DFT results

Compound & System & Functional & Remark & Result \\
\hline
surface reaction MoO(CH3)Cl3(ads) + H(ads) → MoOCl3(ads) + CH4(ads) on Mo(321) & - & RPBE//rev-vdW-DF2 & this method puts whole depositions too far uphill & ΔE_rxn (species adsorbed separately) -0.36 eV \\
surface reaction CCH2CHC(ads) + O(ads) → CCHCHC(ads) + OH(ads) on Rh(211) & - & RPBE//rev-vdW-DF2 & not checked against measurements & ΔE_rxn (species adsorbed separately) -0.33 eV \\
the reaction CH3C(C)CC(CH2)CH2* → CH3C(C)CC(CH)CH2* + H* on Ru(10-15) & - & RPBE//rev-vdW-DF2 & not checked against measurements & ΔE_rxn (species adsorbed separately) 0.02 eV \\
reaction Ti(CH3)2Cp2* → Ti(CH3)Cp2* + CH3* on Si-terminated C49-TiSi2(021) (axes a < c < b) & - & optB88-vdW//rev-vdW-DF2 & this method puts whole depositions too far uphill & ΔE_rxn (species adsorbed separately) -0.54 eV \\
the reaction SiCl2F* → SiCl2* + F* on Co/Si-terminated CoSi(100) & - & r2SCAN+rVV10//rev-vdW-DF2 & not checked against measurements; the slab's lower magnetic state isn't used & ΔE_rxn (species adsorbed separately) 0.36 eV \\
cyclo[CCH2CH2CHCHCH2CH2CH]* + O* → cyclo[CCH2CH2CHCCH2CH2CH]* + OH* on Ir(111) & - & optB88-vdW//rev-vdW-DF2 & not checked against measurements & ΔE_rxn (species adsorbed separately) -0.12 eV \\
methylated amorphous SiO2 (a model of SiOCH), with 2.8 Si-CH3 and 1.4 OH per nm² & reaction O-H* + Ru(C6H6)(chd) → O-Ru(chd)(C6H6·H)* (Ru(C6H6)(chd) = (benzene)(1,3-cyclohexadiene)ruthenium), 1.45 nm² cell & r2SCAN+rVV10 & not checked against measurements; one patch of a glass that a learned potential made; the slab may have a lower form & reaction energy to the adsorbed products, relative to the separated reactants -0.03 eV \\
elementary step RhCl2* + H* → RhCl* + HCl* on Al/Rh-terminated RhAl(110) & - & r2SCAN+rVV10//rev-vdW-DF2 & this method puts whole depositions too far uphill & ΔE_rxn (species adsorbed separately) 1.95 eV \\